Al3Au2Ba in #12 by DFT (r2SCAN) -> ε2 at 0.5 eV excluding the intraband (Drude) term 58, ε2 at 0.75 eV excluding the intraband (Drude) term 50, ε2 at 1 eV excluding the intraband (Drude) term 43, ε2 at 1.25 eV excluding the intraband (Drude) term 34, ε2 at 1.5 eV excluding the intraband (Drude) term 27, ε2 at 2 eV excluding the intraband (Drude) term 17
Pt6PdTa2 in #12 by DFT (r2SCAN) -> ε2 at 3 eV excluding the intraband (Drude) term 24, ε2 at 5 eV excluding the intraband (Drude) term 9.9
InAg4Sc2 in #166 by DFT (r2SCAN) -> ε2 at 3 eV excluding the intraband (Drude) term 9.8, ε2 at 5 eV excluding the intraband (Drude) term 7.0
SnAlBa in #194 by DFT (r2SCAN) -> ε2 at 0.5 eV excluding the intraband (Drude) term 19, ε2 at 0.75 eV excluding the intraband (Drude) term 15, ε2 at 1 eV excluding the intraband (Drude) term 6.8, ε2 at 1.25 eV excluding the intraband (Drude) term 5.8, ε2 at 1.5 eV excluding the intraband (Drude) term 12, ε2 at 2 eV excluding the intraband (Drude) term 18
Y2Pd5Ga in I4mm by DFT (r2SCAN) -> ε2 at 0.5 eV excluding the intraband (Drude) term 70, ε2 at 0.75 eV excluding the intraband (Drude) term 37, ε2 at 1 eV excluding the intraband (Drude) term 31, ε2 at 1.25 eV excluding the intraband (Drude) term 33, ε2 at 1.5 eV excluding the intraband (Drude) term 30, ε2 at 2 eV excluding the intraband (Drude) term 20
Bi3AgPd12 in #123 by DFT (r2SCAN) -> ε2 at 0.5 eV excluding the intraband (Drude) term 55, ε2 at 0.75 eV excluding the intraband (Drude) term 65, ε2 at 1 eV excluding the intraband (Drude) term 54, ε2 at 1.25 eV excluding the intraband (Drude) term 49, ε2 at 1.5 eV excluding the intraband (Drude) term 42, ε2 at 2 eV excluding the intraband (Drude) term 35
GaPd5Te in #123 by DFT (r2SCAN) -> ε2 at 3 eV excluding the intraband (Drude) term 9.8, ε2 at 5 eV excluding the intraband (Drude) term 6.1
SnNiBa in #62 by DFT (r2SCAN) -> ε2 at 0.5 eV excluding the intraband (Drude) term 57, ε2 at 0.75 eV excluding the intraband (Drude) term 38, ε2 at 1 eV excluding the intraband (Drude) term 26, ε2 at 1.25 eV excluding the intraband (Drude) term 17, ε2 at 1.5 eV excluding the intraband (Drude) term 13, ε2 at 2 eV excluding the intraband (Drude) term 10
Zn8Cu3Pt2 in #12 by DFT (r2SCAN) -> ε2 at 3 eV excluding the intraband (Drude) term 12, ε2 at 5 eV excluding the intraband (Drude) term 5.9
Sr3Al2Si4 in C2/m by DFT (r2SCAN) -> ε2 at 3 eV excluding the intraband (Drude) term 11, ε2 at 5 eV excluding the intraband (Drude) term 6.9
Pt3RhSr2 in #166 by DFT (r2SCAN) -> ε2 at 3 eV excluding the intraband (Drude) term 8.6, ε2 at 5 eV excluding the intraband (Drude) term 6.4
CaW2B6 in Immm by DFT (r2SCAN) -> ε2 at 0.5 eV excluding the intraband (Drude) term 44, ε2 at 0.75 eV excluding the intraband (Drude) term 38, ε2 at 1 eV excluding the intraband (Drude) term 25, ε2 at 1.25 eV excluding the intraband (Drude) term 18, ε2 at 1.5 eV excluding the intraband (Drude) term 16, ε2 at 2 eV excluding the intraband (Drude) term 15
MgCuAgAu in F-43m by DFT (r2SCAN) -> ε2 at 0.5 eV excluding the intraband (Drude) term 70, ε2 at 0.75 eV excluding the intraband (Drude) term 42, ε2 at 1 eV excluding the intraband (Drude) term 13, ε2 at 1.25 eV excluding the intraband (Drude) term 5.8, ε2 at 1.5 eV excluding the intraband (Drude) term 3.1, ε2 at 2 eV excluding the intraband (Drude) term 1.2
Ga3CoMg in #62 by DFT (r2SCAN) -> ε2 at 0.5 eV excluding the intraband (Drude) term 80, ε2 at 0.75 eV excluding the intraband (Drude) term 51, ε2 at 1 eV excluding the intraband (Drude) term 44, ε2 at 1.25 eV excluding the intraband (Drude) term 38, ε2 at 1.5 eV excluding the intraband (Drude) term 28, ε2 at 2 eV excluding the intraband (Drude) term 22
Pd5MgYSi2 in #123 by DFT (r2SCAN) -> ε2 at 3 eV excluding the intraband (Drude) term 11, ε2 at 5 eV excluding the intraband (Drude) term 7.1
Pt3PdSr2As4 in #115 by DFT (r2SCAN) -> ε2 at 0.5 eV excluding the intraband (Drude) term 60, ε2 at 0.75 eV excluding the intraband (Drude) term 31, ε2 at 1 eV excluding the intraband (Drude) term 30, ε2 at 1.25 eV excluding the intraband (Drude) term 24, ε2 at 1.5 eV excluding the intraband (Drude) term 24, ε2 at 2 eV excluding the intraband (Drude) term 9.0
WV4Zr in #216 by DFT (r2SCAN) -> ε2 at 0.5 eV excluding the intraband (Drude) term 63, ε2 at 0.75 eV excluding the intraband (Drude) term 55, ε2 at 1 eV excluding the intraband (Drude) term 43, ε2 at 1.25 eV excluding the intraband (Drude) term 37, ε2 at 1.5 eV excluding the intraband (Drude) term 39, ε2 at 2 eV excluding the intraband (Drude) term 42
Zn6CuPtBa2 in #166 by DFT (r2SCAN) -> ε2 at 0.5 eV excluding the intraband (Drude) term 66, ε2 at 0.75 eV excluding the intraband (Drude) term 63, ε2 at 1 eV excluding the intraband (Drude) term 32, ε2 at 1.25 eV excluding the intraband (Drude) term 34, ε2 at 1.5 eV excluding the intraband (Drude) term 25, ε2 at 2 eV excluding the intraband (Drude) term 14
Bi4Ti3Sr in #69 by r²SCAN+rVV10 -> ε2 at 0.5 eV excluding the intraband (Drude) term 11, ε2 at 0.75 eV excluding the intraband (Drude) term 14, ε2 at 1 eV excluding the intraband (Drude) term 28, ε2 at 1.25 eV excluding the intraband (Drude) term 34, ε2 at 1.5 eV excluding the intraband (Drude) term 30, ε2 at 2 eV excluding the intraband (Drude) term 18
HgPdNa in #74 by DFT (r2SCAN) -> ε2 at 3 eV excluding the intraband (Drude) term 6.9, ε2 at 5 eV excluding the intraband (Drude) term 2.9
YMgAl2 in P4/mmm by DFT (r2SCAN) -> ε2 at 3 eV excluding the intraband (Drude) term 13, ε2 at 5 eV excluding the intraband (Drude) term 8.2
AlCaBa in #107 by DFT (r2SCAN) -> ε2 at 3 eV excluding the intraband (Drude) term 6.2, ε2 at 5 eV excluding the intraband (Drude) term 3.3
Ni6Sn2P in P-62m by DFT (r2SCAN) -> ε2 at 0.5 eV excluding the intraband (Drude) term 21, ε2 at 0.75 eV excluding the intraband (Drude) term 26, ε2 at 1 eV excluding the intraband (Drude) term 31, ε2 at 1.25 eV excluding the intraband (Drude) term 41, ε2 at 1.5 eV excluding the intraband (Drude) term 44, ε2 at 2 eV excluding the intraband (Drude) term 23
Zn12Mg5Sr2 in #166 by DFT (r2SCAN) -> ε2 at 3 eV excluding the intraband (Drude) term 11, ε2 at 5 eV excluding the intraband (Drude) term 2.8
GaAu4Ag3 in #71 by DFT (r2SCAN) -> ε2 at 3 eV excluding the intraband (Drude) term 5.8, ε2 at 5 eV excluding the intraband (Drude) term 4.5
Ba5Ga5Sb in P-6m2 by DFT (r2SCAN) -> ε2 at 3 eV excluding the intraband (Drude) term 14, ε2 at 5 eV excluding the intraband (Drude) term 4.7
Sn2Au2PdMg5 in #127 by DFT (r2SCAN) -> ε2 at 3 eV excluding the intraband (Drude) term 7.0, ε2 at 5 eV excluding the intraband (Drude) term 3.1
Ca2Ni2Au in Immm by DFT (r2SCAN) -> ε2 at 3 eV excluding the intraband (Drude) term 9.2, ε2 at 5 eV excluding the intraband (Drude) term 3.6
Ga2InMg4 in #166 by DFT (r2SCAN) -> ε2 at 3 eV excluding the intraband (Drude) term 11, ε2 at 5 eV excluding the intraband (Drude) term 1.6
Yb2O2Se in #164 by DFT (r2SCAN) -> ε2 at 3 eV excluding the intraband (Drude) term 0.50, ε2 at 5 eV excluding the intraband (Drude) term 2.6
Nb2ZrSi in #63 by DFT (r2SCAN) -> ε2 at 0.5 eV excluding the intraband (Drude) term 46, ε2 at 0.75 eV excluding the intraband (Drude) term 43, ε2 at 1 eV excluding the intraband (Drude) term 37, ε2 at 1.25 eV excluding the intraband (Drude) term 30, ε2 at 1.5 eV excluding the intraband (Drude) term 31, ε2 at 2 eV excluding the intraband (Drude) term 24
GaZn2Ag8 in #12 by DFT (r2SCAN) -> ε2 at 0.5 eV excluding the intraband (Drude) term 100, ε2 at 0.75 eV excluding the intraband (Drude) term 53, ε2 at 1 eV excluding the intraband (Drude) term 28, ε2 at 1.25 eV excluding the intraband (Drude) term 14, ε2 at 1.5 eV excluding the intraband (Drude) term 8.3, ε2 at 2 eV excluding the intraband (Drude) term 6.0